| Crystal | Space group | Functional | Result |
|---|---|---|---|
| HfPdCu2 | Pmmn | r2SCAN | interband ε_2 at 0.5 eV 63; interband ε_2 at 0.75 eV 35; interband ε_2 at 1 eV 26; interband ε_2 at 1.25 eV 17; interband ε_2 at 1.5 eV 14; interband ε_2 at 2 eV 16 |
| NiIr | #62 | r2SCAN | ⟨q_Bader⟩(Ni) 0.25 e; ⟨q_Bader⟩(Ir) -0.25 e |
| Pd4Cu7Au | #164 | r2SCAN | mean imaginary dielectric constant ε₂ due to interband transitions at wavelengths of 800 to 2500 nm 19 |
| BaLa2NbN4 | #63 | r2SCAN | interband ε_2 at 3 eV 4.2; interband ε_2 at 5 eV 6.5 |